DFT-LDA run on polar o-ZrO2 with 6.25% of the cations replaced by Gd and 1.56% of the O sites left vacant as compensation, in-plane lattice fixed to the polar phase's (111) plane at -1% biaxial strain, most stable orientation of this phase, one Zr30Gd2O63 special quasirandom structure (remark: not checked against measurements) finished: minimum pseudocubic lattice parameter = 5.035 Å, middle pseudocubic lattice parameter = 5.069 Å, length of the longest pseudocubic cell edge = 5.182 Å